Simulation summary

According to rev-vdW-DF2, SF4 adsorbed on the clean Cu(111) surface (coverage 1.14 × 10¹⁴ cm⁻², molecular state) (remark: the same calculation in r2SCAN+rVV10 missed its lab check) has an adsorption energy (negative if bound) of -0.23 eV.
According to ωB97M-V//ωB97X-D3(BJ), gaseous Ge(Me-amd) (name: (N,N'-dimethylacetamidinato)germanium) (remark: not checked against measurements; the ion is at best metastable) has an adiabatic electron affinity (the anion is rearranged) of -0.02 eV.
According to rev-vdW-DF2//r2SCAN+rVV10, the reaction O-Hf(C5H5)(NMe2)2* + H2O → O-Hf(C5H5)(NMe2)(OH)* + HNMe2 (co-reactant's ligand exchange; following O-H* + HfCp(NMe2)3 → O-Hf(C5H5)(NMe2)2* + HNMe2; the grafted Hf is bonded to one O and one OH of the surface) on La2O3 (0001) (hexagonal, hydroxylated, 10.0 OH/nm²) (1.20 nm² simulation cell) (remark: r2SCAN+rVV10 missed its lab check on barriers; includes a rearrangement after desorption; the barrier may be largely the molecule's release from another site) has an overall barrier (largest rise from any state to a later one, desorption included) of 0.22 eV.
At the HSE06 on r2SCAN geometries level, a Zn atom (bonded to 4 O; 3.81 Å from the defect) at an O vacancy holding one H (charge +1; as H on metal; the missing O was bonded to 2 In and 1 Ga; nearest metals Ga at 1.5 Å, In at 2.2 Å, In at 2.7 Å, Ga at 3.5 Å and Ga at 3.6 Å) in a-InGaZnO4 model prepared by cooling at 270 K/ps (remark: such values missed their lab check; a learned potential made the glass) shows a quadrupole coupling C_Q of ⁶⁷Zn of -22.6 MHz.